DFT results

With r2SCAN, we obtain for KYH4 (R-3m) a total magnetic moment per atom of 0.0 μB per atom.
Calculations on the (10-10) surface of LaNi5 (P6/mmm) with LDA yield a surface energy γ of 2.1 J m⁻².